rubidium lithium neptunium sulfide (RbLi₃Np₂S₆) in C2/m was studied in r2SCAN+rVV10, where its nearest neighbours (Li–S) equals 2.40 Å, its nearest neighbours (Np–S) equals 2.55 Å and its nearest neighbours (Rb–S) equals 3.33 Å.

copper silicide (Cu₂Si) in P-62m was studied in r2SCAN meta-GGA, where its nearest neighbours (Cu–Si) equals 2.43 Å.